DFT results

[optB88-vdW//rev-vdW-DF2] cyclo[CH₂CH₂CH₂CH₂CH]* → cyclo[CH₂CH₂CH₂CHCH]* + H* on N/Ti-terminated TiN(100) (remark: not checked against measurements): reaction energy E_rxn, non-interacting separate adsorbates = 0.59 eV
[r2SCAN+rVV10] Pt(MeCp)Me3 adsorbed on fluorinated monoclinic HfO2(-111), with 18.3 F per nm², coverage 0.76 per nm², intact (remark: the surface is metastable, as it has a lower form; a bond of the surface opens): surface distortion energy = 0.26 eV, E(adsorbate in adsorbed geometry) − E(relaxed free adsorbate) = 0.04 eV, interaction energy of adsorbate and substrate frozen in their adsorbed geometries = -1.06 eV, non-local van der Waals contribution to the adsorption energy = -0.53 eV